First-principles data

Within r²SCAN+rVV10, Ba2PtH (P3m1) is found to have a volume of 31.8 Å^3/atom. Within r²SCAN+rVV10, ScIrBi (Cmcm, no. 63) is found to have a volume of 22.3 Å^3/atom. Within r²SCAN+rVV10, the (001) surface of NaCa4HO4 (I4/m) is found to have a specific surface energy of 0.83 J m⁻². Interstitial H in CuGeI3 (P-3m1) was studied in the study of a defect (r²SCAN+rVV10, against HSE06's band edges), where its E_form (mid-gap Fermi level, growth conditions favoring the defect) equals 1.71 eV and its formation energy of H_i⁺ at the VBM relative to H₂ gas equals 1.04 eV. Within r2SCAN, Y₃Rh₂ZnSn₃ (P-62m, no. 189) is found to have a ρ of 7.67 g/cm^3, a signed distance to the hull of all other phases (positive above) of 69 meV atom⁻¹, a cohesive energy of the solid of 4.61 eV atom⁻¹ and a density of states at the Fermi level of 0.37 per eV per atom. Within r²SCAN+rVV10, Ta3O4F7 (C2/m) is found to have a volume of 13.7 Å^3/atom. Within r²SCAN+rVV10, AgSnSb₂Te₅ (P3m1, no. 156) is found to have a volume of 29.9 Å^3/atom. The (001) surface of Co5Ir3P4 (P-42m) was studied in PET-MAD (on structures that it relaxed, not DFT), where its dissociative adsorption barrier of gas-phase N₂ (MLIP, on MLIP-relaxed structures) equals 2.11 eV and its activation energy for N₂* dissociation (ML potential energies and geometries) equals 2.91 eV.